First-principles data

rev-vdW-DF2+SOC gives Re5FeCo4 (P4/mmm, tetragonal) (remark: doubtful) a net magnetic moment of 0.0 μB/atom.
HSE06 hybrid DFT predicts that Sr2LiAuO4 (P4/mmm) (remark: doubtful: two programs disagree under PBEsol) has a hole mass (harmonic mean over directions) of 1.336 m_e.
HSE06 hybrid DFT gives Rb4CuAgP2 (Cm, monoclinic) a formation energy of -0.3 eV/atom.
DFT (PBEsol) gives NbW5Mo2 (P4/mmm, tetragonal) a volume of 16 Å³/atom.